First-principles data

Cl substituting for N (site 2 of 4) in W6MoN7 in P-6m2 (4.76% Cl) was studied in DFT (PBEsol), where its density of electronic states g(E) within roughly 0.4 eV on either side of the Fermi level equals 0.505 states/eV per atom.
The (100) surface of Sn3Si2CGe4 in Imm2 (6.0 Å film) was studied in r2SCAN meta-GGA, where its density of electronic states g(E) within roughly 0.2 eV on either side of the Fermi level equals 0.237 states/eV per atom.
VSnS4 in #12 was studied in PBE+D3(BJ), where its mean atomic volume equals 19.5 Å^3/atom.
wurtzite-stannite CdCu2SiSe4 was studied in MACE-MPA-0 (machine-learned potential), where its E_form equals -0.39 eV/atom.